crystal; space group; case; functional; static permittivity
Al2WO6; P-31m; -3.6% biaxial strain in the (0001) plane, other dimensions held; r²SCAN+D3(BJ)-ATM; 17.7
YAl3N4; I-42m; on the lattice of YGa3N4; GGA-PBEsol; 11.5